LDA on r2SCAN geometries predicts that glide by [001] on the (100) slip plane of Mo in Im-3m (remark: not checked against measurements) has a unstable stacking fault energy (relaxed only along the normal) of 2956 mJ/m².

LDA on r2SCAN geometries gives slip by 1/2[1-10] on the (110) plane in NbC in Fm-3m (remark: not checked against measurements) a unstable stacking fault energy (relaxed only along the normal) of 1772 mJ/m².

r²SCAN gives slip by 1/2[1-10] on the (110) plane in SiC in F-43m (remark: not checked against measurements) a unstable stacking fault energy (relaxed only along the normal) of 5384 mJ/m², a fraction of the slip at the energy's maximum (relaxed only along the normal) of 0.5 and a greatest restoring stress (relaxed only along the normal) of 56.00 GPa.

HSE06 on r2SCAN geometries gives slip by 1/3[1-100] on the (0001) plane in CdS in P6_3mc (in the glide set, under 3% tensile strain along the plane's normal, counting the work against that constant stress) (remark: not checked against measurements) a unstable stacking fault energy (relaxed only along the normal) of 520 mJ/m² and a fault energy after the whole slip (relaxed only along the normal) of 11.8 mJ/m².

RPBE on r2SCAN geometries predicts that slip by 1/3[1-100] on the (0001) plane in Ti in P6_3/mmc (remark: not checked against measurements) has a unstable stacking fault energy (relaxed only along the normal) of 393 mJ/m² and a fault energy after the whole slip (relaxed only along the normal) of 295 mJ/m².

RPBE on r2SCAN geometries predicts that slip by 1/2[110] on (001) in TiN in Fm-3m (remark: not checked against measurements) has a unstable stacking fault energy (relaxed only along the normal) of 2074 mJ/m².

PBEsol on r2SCAN geometries predicts that slip by 1/2[1-10] on the (111) plane in Ge in Fd-3m (in the shuffle set, under 2% compressive biaxial strain in the plane) (remark: not checked against measurements) has a unstable stacking fault energy (also relaxed sideways) of 1014 mJ/m².

LDA on r2SCAN geometries gives slip by 1/2[110] on the (001) plane in Au in Fm-3m (remark: not checked against measurements) a unstable stacking fault energy (relaxed only along the normal) of 363 mJ/m².

LDA on r2SCAN geometries predicts that slip by 1/6[11-2] on the (111) plane in GaP in F-43m (in the glide set, with 10×10²⁰ free electrons per cm³) (remark: not checked against measurements) has a unstable stacking fault energy (relaxed only along the normal) of 1439 mJ/m² and a fault energy after the whole slip (relaxed only along the normal) of 29.5 mJ/m².

HSE06 on r2SCAN geometries predicts that slip by 1/6[11-2] on the (111) plane in C in Fd-3m (in the glide set, under 3% compressive strain along the plane's normal, counting the work against that constant stress) (remark: not checked against measurements) has a unstable stacking fault energy (relaxed only along the normal) of 6675 mJ/m² and a fault energy after the whole slip (relaxed only along the normal) of 562 mJ/m².

HSE06 on r2SCAN geometries predicts that slip by 1/2[1-10] on the (111) plane in ZnSe in F-43m (in the shuffle set, under 3% tensile strain along the plane's normal, counting the work against that constant stress) (remark: not checked against measurements) has a unstable stacking fault energy (relaxed only along the normal) of 819 mJ/m².

LDA on r2SCAN geometries gives slip by 1/2[1-11] on (110) in Ta in Im-3m (under 3% tensile strain along the plane's normal, counting the work against that constant stress) (remark: not checked against measurements) a unstable stacking fault energy (relaxed only along the normal) of 657 mJ/m².

r²SCAN gives slip by 1/2[1-11] on (110) in RuSi in Pm-3m (remark: not checked against measurements; the energy rises all the way to the end) a unstable stacking fault energy (relaxed only along the normal) of 1467 mJ/m² and a fraction of the slip at the energy's maximum (relaxed only along the normal) of 1.

PBEsol on r2SCAN geometries predicts that slip by 1/3[1-100] on the (0001) plane in GaN in P6_3mc (in the glide set) (remark: not checked against measurements) has a unstable stacking fault energy (relaxed only along the normal) of 1836 mJ/m² and a fault energy after the whole slip (relaxed only along the normal) of 43.4 mJ/m².

r²SCAN gives slip by 1/2[110] on the (001) plane in Pt3Ti in Pm-3m (between atomic planes 1.96 Å apart) (remark: not checked against measurements) a unstable stacking fault energy (relaxed only along the normal) of 900 mJ/m², a fraction of the slip at the energy's maximum (relaxed only along the normal) of 0.45, a greatest restoring stress (relaxed only along the normal) of 13.57 GPa and a fault energy after the whole slip (relaxed only along the normal) of -28.2 mJ/m².

PBEsol on r2SCAN geometries gives glide by [010] on the (001) slip plane of RhSi in P2_13 (between atomic planes 1.43 Å apart) (remark: not checked against measurements) a unstable stacking fault energy (relaxed only along the normal) of 1156 mJ/m².